Task: estimate the PET-OMAD-S (machine-learned potential) result for GaN.
Answer: lowest q = 0 optical phonon frequency ν_opt (minus sign if imaginary) 132.5 cm⁻¹